Simulation summary

* monoclinic ZnMg$_{2}$Te$_{3}$ [Cc]: the study of doping limits (r2SCAN+rVV10, against HSE06's band edges) E$_{CBM}$ − E$_{pin}$ for n-type doping 0.46 eV, p-type doping limit above the VBM 0.05 eV, doping limit (lesser of n-type and p-type) 0.05 eV
* monoclinic AgSbBr$_{4}$ [P2/c]: G0W0@r2SCAN (with r2SCAN's spin-orbit coupling added) minimum vertical band gap from one-shot GW with spin-orbit coupling 3.46 eV, calculated G₀W₀+SOC gap difference E$_{g}$(direct) − E$_{g}$(fundamental) 0.00 eV
* Sn2As2Te5 [P-3m1]: derived from HSE06, and from the study of doping limits (r2SCAN+rVV10, against HSE06's band edges) separation of the n-type and p-type Fermi-level pinning energies 0.01 eV
* orthorhombic Bi$_{2}$Ca$_{3}$O [Cmcm]: r2SCAN+rVV10 elongation of the equilibrium crystal habit 1.08, equilibrium morphology flatness 1.13, Wulff area ratio A$_{hkl}$/A$_{total}$ for the dominant form 26 %, surface energy weighted by Wulff facet area fractions 0.721 J/m², energy of formation of a 5 nm nanocrystal -1.543 eV per atom, degree of sphericity of the equilibrium crystal habit 0.94
* HfTa3C2 [P3m1]: r²SCAN average volume per atom 14.3 Å^3/atom
* Li2PdSn [F-43m], (111) surface: r²SCAN r2SCAN molecular adsorption energy of H$_{2}$S -0.51 eV
* YThMn4Ge4 [P4/mmm]: r²SCAN bulk modulus B 92 GPa
* rhombohedral NiNaAsO$_{4}$ [R$\bar{3}$]: r²SCAN net spin moment 0.00 Bohr magnetons per atom